DFT results

Crystal; Space group; System; Method; Remark; Result
rhombohedral ordered AlAs0.5Sb0.5; R3m, rhombohedral; -; PBE+D3(BJ); without LO-TO splitting; highest zone-center phonon 361 cm-1
monoclinic MoMnGe2; P21, monoclinic; -; LDA; -; "density of states within about 0.2 eV of the Fermi level 0.707 states/eV per atom; spin polarisation near the Fermi level 2.96 %; largest spin moment on one atom 2.246 μB"
GaAuSeTe; -; atomically thin sheet; PBEsol; -; "density of states within about 0.2 eV of the Fermi level 0.645 states/eV per atom; mean in-plane Young's modulus of the sheet 13.48 N/m"
hexagonal ordered Hg0.5Zn0.5Se; P63mc, hexagonal; -; HSE06; -; calculated band gap 0.5 eV